Calculated properties

AlCa2O3F (No. 129); r²SCAN; bulk modulus 135 GPa
BaSr3Zn4 (P4/mmm); r²SCAN; bulk modulus 26 GPa
C20H24Cl2N8Ru (I4); r2SCAN+rVV10; bulk modulus 12 GPa
Sr2YAlCr2O7 (Ima2); r2SCAN+U; bulk modulus 113 GPa
La2C2F (C2/c); r²SCAN; bulk modulus 59 GPa
C6H16Br6N4O4Re (No. 2); r2SCAN+rVV10; bulk modulus 17 GPa
Ga4Ir5Ca2 (No. 69); r²SCAN; bulk modulus 136 GPa
C12H12FNO3 (No. 2); r2SCAN+rVV10; bulk modulus 13 GPa
Y2La2CSb2 (No. 139); r2SCAN+rVV10; bulk modulus 71 GPa
Al3CuPt4 (No. 139); r²SCAN; bulk modulus 210 GPa
AlZn5La6 (No. 65); r²SCAN; bulk modulus 48 GPa
Sc4GeP2 (No. 63); r²SCAN; bulk modulus 89 GPa